Within PET-OMat-S (machine-learned potential), Zr2Ir2CoNiAl2 (P-4m2) is found to have a volume of 15 Å³/atom.
KRbCa2As2 (No. 99) was studied in DD-RSH-CAM, where its median energy of the optical transitions equals 4.709 eV.